Simulation summary

| compound | symmetry | system | theory | remark | result |
|---|---|---|---|---|---|
| Pt(acac)2 adsorbed on Si-terminated PtSi(011) (axes b < a < c) | - | acac: acetylacetonate | rev-vdW-DF2 | this method missed its lab check on binding energies | Gibbs free energy change on adsorption (harmonic) at 200 °C and 10 Pa -0.73 eV; Gibbs free energy change on adsorption (harmonic) at 300 °C and 10 Pa -0.45 eV; Gibbs free energy change on adsorption (harmonic) at 400 °C and 10 Pa -0.17 eV |
| SiH<sub>3</sub>OC(CH<sub>3</sub>)(CHC(CH<sub>3</sub>)(O))(ads) → SiH<sub>2</sub>OC(CH<sub>3</sub>)(CHC(CH<sub>3</sub>)(O))(ads) + H(ads) on NiSi(111) (Ni/Si-terminated) | - | - | r²SCAN+rVV10//rev-vdW-DF2 | not checked against measurements; a lower, chelated state may have been missed | reaction energy with each species adsorbed separately -1.50 eV |
| interstitial H in amorphous In-Zn-O with an In/Zn atomic ratio of 1/1 | - | independent structural model 5 with 162 atoms | hybrid DFT (HSE06) | a learned potential made the glass; not checked against measurements; the RPA puts such levels lower in energy | E<sub>c</sub> − E(+1/-1) between the ground-state sites of the two charge states (q = -1: hydride only) -1.11 eV; energy separation E<sub>C</sub> − E<sub>T</sub> for the +1/-1 transition between the lowest-energy sites of the two charge states -0.91 eV |
| Cl-terminated Si(100)-(2×1), one Cl per surface dimer atom | - | reaction Cl* + Si2H6 → H* + SiH2(SiH3)Cl, in-plane cell area 1.18 nm² | optB88-vdW//r²SCAN+rVV10 | r2SCAN+rVV10 missed its lab check on barriers | ΔE‡ relative to the separated reactants 1.15 eV |
| one Ag atom on free-standing monolayer 1H-WSe2 with a vacancy of one W and three of its Se neighbours (cut from the upper face) | - | - | r²SCAN+rVV10 | this method missed its lab check | maximum binding energy over all sites, relative to the free atom (positive = bound) 2.70 eV; E<sub>TS</sub> − E<sub>free</sub> atom for penetration through the sheet -2.46 eV; energy at the most stable site relative to bulk Ag 0.46 eV; formation energy of the pass-through transition state, referenced to bulk Ag 0.71 eV; energy relative to an adatom on the pristine sheet at its deepest site -1.99 eV; transition-state energy for passing through the sheet, relative to an adatom on the pristine sheet -1.75 eV |
| two-atom system of uncharged Cu and Pd in free space | - | lowest electronic state found, classical scattering, repulsive part of the potential, vs. center-of-mass energy | scalar-relativistic r²SCAN | not checked against measurements | transport cross section at 100 eV 4.08 Å²; transport cross section at 300 eV 2.58 Å²; transport cross section at 1000 eV 1.42 Å²; transport cross section at 3000 eV 0.780 Å² |
| an SnS-type monolayer of SnSe | - | in a form with the cell's two metals shifted opposite ways, on the polar form's lattice | DFT (r2SCAN) | not checked against measurements | energy difference ΔE relative to the polar phase 87.20 meV per 4-atom cell |
| an adatom of Bi on free-standing monolayer 1T-PtSe2 | - | - | hybrid DFT (HSE06) | depends on the cell's size; not checked against measurements | binding energy of the free neutral atom to the sheet (positive if bound) 0.69 eV |
| gas-phase dissociative electron attachment e⁻ + Mo(EtCp)H2 → Mo(EtCp)H + H⁻ | - | - | B2GP-PLYP-D3(BJ)//ωB97X-D3(BJ) | not checked against measurements; a ground state's spin is unsure | reaction threshold energy from thermochemistry at 0 K 2.16 eV |
| In-N bond oxidation in an aqueous medium with Br<sub>2</sub> as the oxidizing agent (InN represented by an In(OH)<sub>2</sub>(H<sub>2</sub>O)-NH<sub>2</sub> cluster) | - | 1 M etchant, +3 explicit H2O, multi-step oxidation | r²SCAN-D4/SMD//B3LYP-D4 | this method missed its lab check; rough, as its top isn't a saddle; the metal has fewer neighbors than in many solids, so may react far more easily than its film; the metal may hold too few waters; ωB97M-V's barriers on metals are below measured ones | effective activation Gibbs energy at 25 °C (maximum rise above the lowest preceding minimum, reactants included) 63.7 kJ/mol; common logarithm of the transition-state theory (TST) rate per bond per second in 1 molar etchant at 25 °C 1.6 |
| body-centered cubic Mo | - | - | hybrid DFT (HSE06) | not checked against measurements | Fermi surface area (both spin channels included) 45.2 Å⁻²; Fermi velocity averaged over the Fermi surface 10.7 ×10⁵ m/s; DOS at E<sub>F</sub> 0.436 states/(eV atom) |
| alpha-Al<sub>2</sub>O<sub>3</sub> | - | calcium-on-aluminum substitution (Ca<sub>Al</sub>), total magnetic moment 2 μB for q = +1 and 1 μB for q = 0 | DFT (r2SCAN) | such values missed their lab check | effective phonon energy at charge +1, +1/0 configuration coordinate 38 meV; reorganization energy in charge state 0, from the optimized geometry of charge state +1 0.67 eV; S<sub>HR</sub> in charge state 0, from the geometry of charge state +1 8.4; effective phonon energy at charge 0, +1/0 configuration coordinate 58 meV; spectral width of the emission at T = 0 K (e⁻ capture, initial q = +1) 0.55 eV |
| clean Ru(0001) | - | reaction [C3H9OSi]* + Hf(NMe2)4 → NMe2* + [C3H9OSi]Hf(NMe2)3* (Hf(NMe2)4 = tetrakis(dimethylamido)hafnium) at a full inhibitor layer of methoxytrimethylsilane (bound by SiMe3(OMe) → SiC4H11O* + ½ H2; 2.5 per nm²), 1.57 nm² slab cell, gas phase at 10 Pa | transition-state theory on optB88-vdW//r²SCAN+rVV10 | not checked against measurements; from a constrained structure, not a true saddle; with estimated vibrations | log10 of the surface reaction rate constant relative to the adsorbed state, k in s⁻¹, T = 250 °C -3.4 |
| freestanding (101)-oriented tetragonal Hf<sub>0.5</sub>Zr<sub>0.5</sub>O<sub>2</sub> (P42/nmc) thin film with a thickness of 5 cation layers | - | indices for lattice parameters 3.6, 3.6 and 5.2 Å, cation planes alternately Hf and Zr, 2×1 slab, pristine surfaces | one-shot HSE06 on r²SCAN+rVV10 orbitals and geometries | this method missed its lab check; the k-mesh can miss a band edge | ionization energy (IE) from the bulk VBM to the mean vacuum level of the two faces 8.34 eV |
| the reaction CCHCHCHC* → CCHCHCC* + H* on Al/Ni-terminated NiAl(110) precovered with 8.5 O per nm² | - | 0.94 nm² cell | harmonic transition-state theory on optB88-vdW//rev-vdW-DF2 | the same calculation in rev-vdW-DF2 missed its lab check on clean surfaces' barriers; the layer rearranges into a higher form than its reference, and a lower one may exist; the surface itself rearranges | log10(k<sub>f</sub>/s⁻¹) at 200 °C -10.8; log10(k<sub>f</sub>/s⁻¹) at 300 °C -6.6; log10(k<sub>f</sub>/s⁻¹) at 400 °C -3.6; log10 of the reverse rate constant in s⁻¹ at 300 °C, per site at unit coverages 4.5 |
| amorphous In-Ga-Zn oxide (In:Ga:Zn = 5:1:6) | - | metal atom (of those within 4 Å) whose 1s level changes most at an O vacancy (charge +2) | DFT (r2SCAN) | such values missed their lab check, which had only other elements; a learned potential made the glass; some sites aren't minima in HSE06; some sites include a lasting rearrangement of the glass | ¹¹⁵In NMR quadrupolar coupling magnitude abs(C_Q), averaged over 8 In sites 326 MHz; min abs(C_Q) for ¹¹⁵In over 8 sites where that atom is In 172 MHz; ¹¹⁵In nuclear quadrupole coupling constant C_Q (absolute value, maximum over 8 indium sites) 589 MHz; 1σ variation over 8 In sites in the unsigned ¹¹⁵In NMR quadrupolar coupling C_Q 142 MHz; average magnitude of C_Q = e²qQ/h for ¹¹⁵In over the 4 sites with In–O coordination number 4 409 MHz; average magnitude of C_Q = e²qQ/h for ¹¹⁵In over the 3 sites with In–O coordination number 5 240 MHz |
| 4H-SiC | - | gold-on-silicon substitution (Au<sub>Si</sub>), Si_h site, net magnetic moment 1 μB when the charge is -2 and 0 μB when it is -3 | HISS | - | ΔQ (-2/-3) 0.79 amu^½ Å; largest atomic displacement between the -2 and -3 charge states 0.05 Å |
| solid Al(iPr-guan)(NMe2)2 | - | crystal of discrete molecules packed in P21/c, 4 f.u. in the primitive cell | r²SCAN-D4//rev-vdW-DF2 | the same calculation in rev-vdW-DF2 missed its lab check on differences between like compounds | static sublimation energy without vibrational contributions 101.6 kJ/mol; enthalpy of sublimation at 298 K, estimated as the static sublimation energy minus 2RT 96.6 kJ/mol; D4 dispersion contribution to the static sublimation energy 65.3 kJ/mol |
| thin melt-quenched SiOCH film on fcc Cu(111) | - | layer atom density 62 per nm², sample mean (N = 2), simulation cell area 89 Å² | r²SCAN + Boltzmann transport | this method missed its lab check; a learned potential made the layer | degree of diffuse electron scattering, 1 - p (0 when purely specular) 0.981; slope of film resistivity versus inverse thickness per surface, thick-film limit 11.44 μΩ cm nm |
| δ-Ni<sub>2</sub>Si(100) slab with one atom of its terminating Ni plane replaced by S | - | indexed with b < a < c, S off-site after relaxation | rev-vdW-DF2 | this method missed its lab check on pure metals; run without spin, though it may be magnetic; metastable, as the impurity lies lower away from the site | solute segregation energy (zero at the corresponding site 4.4 Å deep, negative where this site is more stable) -3.59 eV |
| gas-phase dissociative ionization e⁻ + WCl5(OiPr) → WCl4(OiPr)⁺ + Cl + 2 e⁻ | - | - | r²SCAN-D4//ωB97X-D3(BJ) | not checked against measurements | reaction threshold energy from thermochemistry at 0 K 10.19 eV |
| a-Ta<sub>2</sub>O<sub>5</sub> (4.7 OH/nm²) | - | reaction C5H13O2Si* + H* → C3H8 + C2H6O2Si* at a full inhibitor layer of trimethoxy(propyl)silane (bound by Si(nPr)(OMe)3 + H* → SiC5H13O2* + CH4O; 1.6 per nm²), in-plane cell area 1.27 nm² | transition-state theory on r²SCAN+rVV10 | this method missed its lab check on layers' densities and losses; one patch of a glass that a learned potential made; the loss may only thin the layer; the slab has a lower form; with estimated vibrations | lg(r<sub>net</sub> / s⁻¹) per site, competing pathways excluded, T = 150 °C -7.8; lg(r<sub>net</sub> / s⁻¹) per site, competing pathways excluded, T = 250 °C -3.7; lg(r<sub>net</sub> / s⁻¹) per site, competing pathways excluded, T = 350 °C -1.0; lg(r<sub>net</sub> / s⁻¹) per site, competing pathways excluded, T = 450 °C 1.0 |
| GaAs | F-43m, No. 216 | (110) antiphase boundary, after in-plane rigid-body translation from the ideal structure, 3% compressive strain normal to the plane, including work against the constant stress | LDA on r²SCAN geometries | not checked against measurements | fault energy per unit area 450 mJ/m² |
| amorphous In-Ga-Zn oxide (In:Ga:Zn = 2:1:2) | - | Zn atom (bonded to 4 O at 1.91 to 2.02 Å), defect-free, quenched sample 3 | DFT (r2SCAN) | such values missed their lab check; a learned potential made the glass | ⁶⁷Zn C_Q 19.8 MHz; electric field gradient asymmetry parameter 0.54 |